Task: estimate the r2SCAN result for Cu$_{15}$Te$_{8}$ [P3m1].
Answer: net magnetic moment 0.00 μB per atom

Task: estimate the r2SCAN result for Sc$_{5}$As$_{2}$ [C2/c].
Answer: net magnetic moment 0.21 μB per atom